Computed values

Within r2SCAN+rVV10, Cd(0001) on LiTaO3(10−10) (lithium niobate structure) is found to have a spacing of 2.56 Å.